Formula; Symmetry; Theory; Remark; Formation enthalpy [eV atom⁻¹]
Mg2Zn2TeSe3; R3m; optB88-vdW; doubtful: it includes the strain energy of another functional's geometry; -0.9